DFT results

Calculations on 2H-Si<sub>0.5</sub>Ge<sub>0.5</sub> (under biaxial strain of +3.6% in the (0001) plane) with GGA-PBEsol yield an energy relative to the unstrained cell of 31.89 meV/atom and a mean in-plane stress, positive in tension of 6.072 GPa.
With LDA, we obtain for Ge<sub>2</sub>MgO<sub>5</sub>Ti [P3m1, No. 156] (remark: doubtful: it includes the strain energy of another functional's geometry) an energy of formation of -2.1 eV/atom.